Calculated properties

r2SCAN+rVV10 gives the (1 1 0) facet of SnAg$_{2}$TeSe$_{2}$ (space group #36) (outermost layer a half layer of Se, subsurface Ag) an E$_{surf}$ of 0.4 J/m². DFT-r2SCAN gives the (100) surface of Y2Pd (space group Pnma) (ending in Y over Y and Pd) an E$_{surf}$ of 1.2 J/m². DFT-r2SCAN gives the (010) surface of CaYCuSe2S (space group Cmcm) (ending in Ca over 2 Se) an E$_{surf}$ of 0.6 J/m². DFT-r2SCAN predicts that the (100) surface of ZrRhBi (space group F-43m) (ending in half a plane of Rh over ZrBi) has an E$_{surf}$ of 1.5 J/m². DFT-r2SCAN predicts that the (1 0 1) facet of Na$_{2}$KBN$_{2}$ (space group #139) (outermost layer a half layer of K, subsurface Na) has an E$_{surf}$ of 0.5 J/m². r2SCAN+U gives the (100) surface of Ba2VO4 (space group I4/mmm) (ending in Ba2VO4 over Ba2VO4) an E$_{surf}$ of 1.0 J/m². DFT-r2SCAN predicts that the (0 0 1) facet of Mn$_{2}$WB$_{4}$ (space group #71) (outermost layer Mn, subsurface B) has an E$_{surf}$ of 2.3 J/m². DFT-r2SCAN gives the (1 1 0) facet of Co$_{6}$Ti$_{2}$B (space group #225) (outermost layer 2 Co, subsurface Ti$_{2}$Co$_{2}$B) an E$_{surf}$ of 3.0 J/m².